Simulation summary

BeCdGe2P4 (space group #82), substitutional silver impurity at the cadmium site (Ag(Cd)), 1/5 substitution
functional: MACE-MPA-0 (machine-learned potential)
substitutional energy: 0.29 eV

V12Al3Ge (space group Pmmm), Ga substituting for Al (site 2 of 2), 1 in 6
functional: MACE-MPA-0 (machine-learned potential)
substitutional energy: -0.19 eV

Mg2ZnN2 (space group C2/m), (100) surface, 18.5 Å film
functional: HSE06 hybrid DFT
electron affinity χ: 3.27 eV

Al5Ni2Ti, (100)-oriented slab, ~8 Å thick, indexed on the ordered crystal's axes, outermost Al replaced by Si
functional: HSE06 hybrid DFT
average DOS within approximately ±0.2 eV of the Fermi level: 0.340 states/eV per atom

AlTe2Y6 (space group #189), neutral interstitial yttrium (Y(i)), calculated in a cell of 27 atoms
functional: DFT (PBEsol)
average DOS within approximately ±0.4 eV of the Fermi level: 1.088 states/eV per atom

I2Mg2Se (space group #164), two-dimensional (2D) nanosheet, layer count 1
functional: HSE06+D3
calculated minimum direct band gap: 4.026 eV

CrLaOSe2(0 1 0) slab (space group #12), 7.7 Å thick film
functional: r2SCAN meta-GGA
largest local spin magnetic moment μ_spin: 3.421 Bohr magnetons

Hf2SSe5Sn (space group #8), two-dimensional (2D) nanosheet, layer count 1
functional: HISS
electron affinity χ: 5.51 eV

Pb8SeS5Te2 (space group Fmm2)
functional: PET-OMat-S (machine-learned potential)
remark: doubtful: the cell's symmetry or starting geometry may have kept it from a lower structure
enthalpy of mixing ΔH_mix from the Fmmm end members Pb4Se3Te and Pb4S3Te: 4.092 meV atom⁻¹

Ba2BiO6Ta (space group #148), substitutional selenium impurity at the tantalum site (Se(Ta)), 1/4 substitution
functional: HSE06 hybrid DFT
remark: doubtful
M_tot per cell: 0.250 Bohr magnetons
largest local spin magnetic moment μ_spin: 0.080 Bohr magnetons

C2Mo3N2Ti (space group #156), substitutional phosphorus impurity at the carbon site (P(C)) (next to 3 Mo and 3 Ti), 1/8 substitution
functional: HSE06 hybrid DFT
remark: doubtful: it includes the strain energy of another functional's geometry
substitutional energy: 0.06 eV

NbCoGe (space group Pnma), (001) surface, 14.2 Å film
functional: r2SCAN meta-GGA
average DOS within approximately ±0.2 eV of the Fermi level: 0.736 states/eV per atom

Ba3IrO7 (space group P4/mbm), (100) surface, 11.6 Å film
functional: r2SCAN meta-GGA
workfunction: 4.58 eV

I4Ra(1 0 0) slab (space group #2), 5.8 Å thick film
functional: DFT (PBEsol)
calculated minimum direct band gap: 1.982 eV

Cs2MgSn (space group Cmcm)
functional: PET-OMat-S (machine-learned potential)
formation energy per atom: -0.17 eV/atom

α-Cs2CdI4 (space group P21/m), neutral I vacancy (5-fold site), 28-atom cell, from the pure elements
functional: DFT-LDA
remark: doubtful: it includes the strain energy of another functional's geometry
defect formation enthalpy ΔHf: 3.07 eV